DFT results

(100)-oriented Ba4Si3Br2 surface (space group P21/c), Br-terminated, with Br and Ba beneath, from the bulk band edges / r²SCAN+rVV10 / EA: 3.4 eV
(001)-oriented SrSnF4 surface (space group P4/nmm), Sn-terminated, with 2 F beneath / r²SCAN+rVV10 / shift of the outer Sn atoms toward the vacuum, relative to the slab midplane: 0.01 Å